trigonal Y$_{3}$Ag$_{2}$In [P-3m1, #164]; DFT-r2SCAN; bulk modulus: 68 GPa
trigonal RuPt$_{2}$ [P-3m1, #164]; DFT-PBEsol; bulk modulus: 305 GPa
hexagonal ScFe$_{6}$Sn$_{6}$ [P6/mmm, #191]; DFT-r2SCAN; bulk modulus: 107 GPa
orthorhombic ScCoSi [Pnma, #62]; DFT-r2SCAN; bulk modulus: 123 GPa
Hf3TiGe7TcF32 [P1]; r²SCAN+rVV10; bulk modulus: 26 GPa
orthorhombic Zr$_{2}$Mn$_{2}$FeSi [Cmcm, #63]; DFT-r2SCAN; bulk modulus: 115 GPa
cubic HfTiTc$_{2}$ [Fm-3m, #225]; DFT-r2SCAN; bulk modulus: 205 GPa
Pa4Tc7Ge6 [Im-3m]; DFT-PBEsol; bulk modulus: 196 GPa